DFT results

baddeleyite (zirconium oxide), Sc-vacancy pair (Sc_Zr–V_O), charge 0, spin 1/2, on the O site with 3 Zr at a mean 2.09 Å, about C1 symmetry, nucleus: Zr with 6 O at 2.04 to 2.26 Å, 3.45 Å from the atom with the most spin | r2SCAN on HSE06 geometries (remark: hardly checked against measurements for such a metal; the orbital term is left out, and may be large; the isotropic part lacks core polarization; in a test radical the isotropic part was over 25% off the all-electron value) | ⁹¹Zr anisotropic hyperfine coupling constant b (A∥ = a + 2b) -10.9 MHz